DFT results

The (110) surface of SrCa2PbTe4 (P4/mmm) was studied in r²SCAN+rVV10, where its surface energy per unit area equals 0.57 J m⁻².